First-principles data

crystal	space group	system	functional	remark	computed widest gap near the Fermi level [eV]
monoclinic SrCuNiF₆	C2	neutral F self-interstitial, 27-atom cell	LC-ωPBE	doubtful	6.313